Calculated properties

Crystal & System & Functional & Remark & Result \\
\hline
V_O–N complex near the a-Al2O3/a-InGa3Zn2O8 interface & 2.6 Å from interface 1 on the amorphous InGa3Zn2O8 side & HISS & one site in one model; the glass itself may hold the carrier; the same calculation in HSE06 missed its lab check & (+1/-1) charge transition level above the VBM of amorphous InGa3Zn2O8 2.99 eV \\
an O vacancy with added 2 H near the interface of amorphous HfO2 on amorphous InGa3Zn2O8 & 0.1 Å into the amorphous HfO2 from interface 2 & HSE & one site in one model; one charge is only metastable; the glass itself may hold the carrier; includes a wider rearrangement of the stack; this method missed its lab check & (+2/0) charge transition level above the VBM of amorphous InGa3Zn2O8 3.60 eV \\